Calculations on Ce4CuOS6 in P63mc with DFT-HSE06 yield a calculated bandgap of 0.3 eV.